First-principles data

Within PBEsol, CsCaInBr$_2$Cl$_4$ (C2) (remark: without LO-TO splitting) is found to have an ω$_{max}$(Γ) of 255 cm-1.
MgAgCl$_3$ (R$\bar{3}$) was studied in PBEsol (remark: without LO-TO splitting), where its ω$_{max}$(Γ) equals 293 cm-1.
HfTi$_2$Fe (Immm) was studied in HSE06 (remark: without LO-TO splitting), where its ω$_{max}$(Γ) equals 268 cm-1.
ScSbSe (I4/mmm) was studied in PET-OMat-S (machine-learned potential) (remark: without LO-TO splitting), where its ω$_{max}$(Γ) equals 216 cm-1.
Within HSE06, BeZn$_4$S$_3$Te$_2$ (R3m) (+2% biaxial strain in (10$\bar{1}$0), no Poisson relaxation) (remark: without LO-TO splitting) is found to have an ω$_{max}$(Γ) of 500 cm-1.
Within PBEsol, YGe$_2$NbO$_8$ (I$\bar{4}$) (remark: without LO-TO splitting) is found to have an ω$_{max}$(Γ) of 763 cm-1.
Sn$_2$Ge$_2$S$_3$Se (Cm) (+1% equibiaxial strain in (001)) was studied in r2SCAN (remark: doubtful: it relaxed to a cell whose proportions differ from the given one's by over 8%; without LO-TO splitting), where its ω$_{max}$(Γ) equals 255 cm-1.
NbIr (P4/mmm) was studied in PBEsol+SOC (remark: without LO-TO splitting), where its ω$_{max}$(Γ) equals 209 cm-1.